DFT results

atomic N adsorbed on bare amorphous HfO2, coverage 0.84 per nm²
functional: r2SCAN+rVV10
remark: one small patch, and a learned potential made the glass; a bond of the surface opens
deformation energy of the surface: 2.87 eV
interaction energy of the deformed adsorbate and surface: -4.87 eV
nonlocal dispersion term of the adsorption energy: -0.11 eV
zero-point energy change on adsorption: 0.11 eV
highest harmonic wavenumber of the adsorbate: 1141 cm-1